DFT results

Q: What does PBEsol give for the tetragonal Bi4Y5Se (100) surface in No. 87 (9.7 Å thick) (remark: doubtful)?
A: The density of states within about 0.2 eV of the Fermi level is 0.397 states/eV per atom.

Task: estimate the HSE06 result for a neutral Sc-on-Mg antisite defect (Sc(Mg)) in orthorhombic TiScMgS4 in No. 74 (28-atom cell, μi = μi(pure element)) (remark: doubtful: it includes the strain energy of another functional's geometry).
Answer: formation energy -0.5 eV

Task: estimate the r2SCAN result for a neutral Cd-on-Te antisite defect (Cd(Te)) (site 4 of 4) in rhombohedral ordered Cd0.25Hg0.75Te in No. 160 (simulation box of 32 atoms).
Answer: calculated widest gap near the Fermi level 0.210 eV and calculated gap between filled and empty levels 0.210 eV

Task: estimate the PBEsol result for trigonal Tl2PdF6 in No. 164.
Answer: hole mass (harmonic mean over directions) 1.624 m_e, shear modulus (Hill average) 9.08 GPa, Young's modulus (Hill average) 24.60 GPa, elastic constant C11 50.78 GPa and elastic constant C12 26.97 GPa